Computed values

Formula	Space group	Functional	Energy of formation [eV per atom]
HP-rubidium triborate	-	r2SCAN+rVV10	-2.62
Cl9Cs3Fe2	P-3m1	r2SCAN+U+rVV10	-1.67
Br6LiMn2	P1	r2SCAN+rVV10	-1.21
AlMn2Ni2	I4/mmm	r²SCAN	-0.39